DFT results

Calculations on the etch step (*N)3Si(OH) + H2O(g) → (*N)2Si(OH)2 + *NH (H2O breaking the Si-N back bond) on NH2/NH-terminated β-Si3N4(10-10) (4.5 NH2/nm², 4.5 NH/nm²) (1.32 nm² cell) with HSE06-D3(BJ)//r²SCAN+rVV10 yield a calculated band gap of the thin slab before the reaction step, including surface states of 4.79 eV, a highest occupied level of the slab relative to the vacuum level before reaction of -5.65 eV and a vacuum-aligned LUMO level of the starting slab of -0.87 eV.
Calculations on the etch step (*O)3Si(CH3) + HF(g) + HF(g) → (*O)2SiF(CH3) + *OH + HF(g) (HF breaking the Si-O back bond, with a second HF as the proton's relay) on amorphous SiO2 with 4.1 Si-CH3 per nm² (at the Si that starts bonded to O at 1.61, O at 1.64, O at 1.66 and C at 1.84 Å, whose 1.66 Å bond breaks, 1.45 nm² cell) with HSE06-D3(BJ)//r²SCAN+rVV10 (remark: one patch of a glass that a learned potential made; one site of one small amorphous model) yield a calculated band gap of the thin slab before the reaction step, including surface states of 6.96 eV, a highest occupied level of the slab relative to the vacuum level before reaction of -7.94 eV, a vacuum-aligned LUMO level of the starting slab of -0.98 eV and a calculated band gap of the thin slab at the transition state, including surface states of 6.95 eV.
Calculations on the etch step (*Si)2Si(OH)2 + H2O(g) → (*Si)Si(OH)3 + *SiH (H2O breaking the Si-Si back bond; once the site has reacted with 1 H2O) on Si(111), with one H on each top Si atom (1.15 nm² cell) with r²SCAN+rVV10 (remark: its k-points omit Γ, so the gap may be too wide) yield a calculated band gap of the thin slab before the reaction step, including surface states of 1.48 eV, a calculated band gap of the thin slab at the transition state, including surface states of 1.18 eV and a calculated energy gap E_g of the thin slab with its surface states after reaction, before product desorption of 1.50 eV.